Ir-Al-Cd compound Ir₂₁AlCd₂ in Immm
functional: GFN1-xTB (tight binding)
remark: doubtful: it includes the strain energy of another functional's geometry
ΔE_mix vs. Fm-3m Ir₇Cd and Fm-3m Ir₇Al: 14.28 meV atom⁻¹